formula; symmetry; theory; remark; hole mass (harmonic mean over directions) [m_e]
BaSiN₂; R3m; PBE+D3(BJ); -; 1.721
PbSrZr₂O₆; Pmm2; PBE; doubtful; 1.815